DFT results

With optB86b-vdW on r²SCAN geometries, we obtain for dissolved Os in TaN (P-6m2) (rich limits set by the pure elements or spontaneous vacancies, ignoring other compounds) (remark: the same calculation in r2SCAN missed its lab check; may not be converged with the cell's size; this route is in doubt) an equilibrium activation energy Q for diffusion via N vacancies in the Ta-rich limit, measured from its lowest-energy site of 8.31 eV and an activation energy for N-vacancy-mediated diffusion at equilibrium under N-rich conditions, referenced to the most stable site of 16.32 eV.
With optB86b-vdW on r²SCAN geometries, we obtain for Pd solute in zirconium(III) nitride (ZrN) (Fm3̄m) (rich limits set by the pure elements or spontaneous vacancies, ignoring other compounds) (remark: the same calculation in r2SCAN missed its lab check) an equilibrium activation energy Q for diffusion via N vacancies in the Zr-rich limit, measured from its lowest-energy site of 3.38 eV and an activation energy for N-vacancy-mediated diffusion at equilibrium under N-rich conditions, referenced to the most stable site of 10.14 eV.